{"formula": "vacancy-compensated Mg-doped Pca2₁ Hf₀.₅Zr₀.₅O₂, Mg on 6.25% of cation sites and vacancies on 3.12% of O sites", "case": "on a (111) polar-phase template at +2% epitaxial strain, in its own energetically favored orientation, one Hf₁₅Zr₁₅Mg₂O₆₂ quasirandom configuration", "xc": "r²SCAN+rVV10", "effective CN of O": 3.4, "mean bond distance of O to its bonded neighbours [Å]": 2.139}
{"formula": "amorphous In-Ga-Zn oxide (In:Ga:Zn = 2:3:1)", "case": "O atom (bonded to 3 Ga; to 3 Ga and 1 Zn without the defect; 2.47 Å from the defect) at an O vacancy holding one H (charge -1; as H on metal; the missing O was bonded to 3 In and 1 Ga; nearest metals Ga at 2.0 Å, In at 2.3 Å, In at 2.3 Å, In at 2.4 Å and Ga at 2.8 Å)", "xc": "r²SCAN", "remark": "such values missed their lab check; a learned potential made the glass; it may ionize in a larger cell; metals trap two of the electrons, and in HSE06 such forms are almost never as stable as charge +1; includes a lasting rearrangement of the glass", "oxygen-17 quadrupolar coupling C_Q [MHz]": 4.46, "asymmetry parameter η of the electric field gradient tensor": 0.16}
{"formula": "clean amorphous InGaZnO₄ surface", "case": "N atom (in C2H6N; bonded to 2 C, and to Ga of the surface) of the adsorbed product of the step Hf(NMe2)3* → Hf(NMe2)2* + NMe2* (earlier: Hf(NMe2)4 dissociates at its bond to NMe2), surface coverage 0.86 nm⁻²", "xc": "r²SCAN ΔSCF on r²SCAN+rVV10 geometries", "remark": "not checked against measurements; one small patch, and a learned potential made the glass; the product may have lower forms", "ΔE_B(N 1s) vs. N bonded to 2 C and 1 Hf in Hf(NMe2)4(g) [eV]": 0.54, "initial-state contribution to the N 1s core-level shift relative to N bonded to 2 C and Hf in gas-phase Hf(NMe2)4 [eV]": 1.37, "N 1s BE shift, final-state part (ref. N bonded to 2 C and Hf in TDMAH gas) [eV]": -0.83}
{"formula": "monoclinic ZrO2", "sg": "P21/c", "case": "Nb on Zr's site next to interstitial F, charge +1, spin 1/2, about C1 symmetry, nucleus: Zr with 7 O at 2.05 to 2.28 Å, 4.27 Å from the atom with the most spin", "xc": "DD-PBE0 on HSE06 geometries", "remark": "a lower, rearranged state exists; the isotropic part lacks core polarization", "⁹¹Zr anisotropic hyperfine coupling constant b (A∥ = a + 2b) [MHz]": -2.69}
{"formula": "4H-SiC", "sg": "P6₃mc", "case": "Ca atom occupying a Si lattice site, 4H polytype, charge +1, spin 3/2, on the quasi-cubic site of Si, about Cs symmetry, nucleus: C with 4 Si at 1.88 to 1.89 Å, 2.86 Å from the atom with the most spin, mean of 2 alike", "xc": "r²SCAN on HSE06 geometries", "remark": "a state with opposed spins is lower; the ground state is unsure", "atomic spin population (Voronoi partitioning) [electrons]": 0.056}
{"formula": "surface reaction Si₂Cl₆* → SiCl₂SiCl₃* + Cl* on silicon-terminated NbSi₂(101̄2) precovered with 3.9 CH₃O/nm²", "case": "in-plane cell area 1.53 nm²", "xc": "harmonic transition-state theory on r²SCAN+rVV10//rev-vdW-DF2", "remark": "the same calculation in rev-vdW-DF2 missed its lab check on clean surfaces' barriers; the layer rearranges into a higher form than its reference, and a lower one may exist; any barrier to entering the layer is left out; may be too fast, as any rise to the separated fragments isn't counted", "log10 of the reactive uptake coefficient at 300 °C, excluding site blocking by the layer": -4.4}
{"formula": "pristine ZrN(100)", "case": "ordered monolayer of the phosphonic acid C12H27O3P (R-PO(OH)2 → RPO3H* + ½ H2, R = dodecyl), Γ = 3.82 molecules nm⁻², 2/cell", "xc": "rev-vdW-DF2", "remark": "not checked against measurements", "energy change per molecule on reaction of the gas with the uncoated surface (negative if energy is released) [eV]": -4.79, "ΔE_rxn per unit area (vs uncoated surface + gas, negative if exothermic) [eV/nm²]": -18.3, "substrate workfunction (WF) before SAM deposition [eV]": 2.73}
{"formula": "Sn_Ga + H near the interface of amorphous Al₂O₃ on amorphous InGaZnO₄", "case": "distance from interface 2 into the amorphous InGaZnO₄: 2.5 Å", "xc": "HISS", "remark": "one site in one model; a metastable level in HSE06; includes a wider rearrangement of the stack; the same calculation in HSE06 missed its lab check", "+1/0 CTL referenced to the VBM of amorphous InGaZnO₄ [eV]": 2.34}